Mn2Rh9Cu in P4/mmm, #123, neutral point defect V_Rh (site 1 of 4), supercell size: 48 atoms, reference: pure elements by MACE-MPA-0 (machine-learned potential) → E_f 1.68 eV
CoNiSi in Pnma, #62, (001) surface, 3.5 Å thick film by PBEsol+SOC → computed bandgap energy 0.00 eV
Y3NiGa3Si2 in P-62m, #189, (10-10) surface, 11.8 Å thick film by HSEsol (remark: doubtful: it includes the strain energy of another functional's geometry) → surface formation energy 1.22 J m-2
SrZrSbAsO8 in Cm by SevenNet-l3i5+D3(BJ) (machine-learned potential) → cell volume per atom 15.7 Å³/atom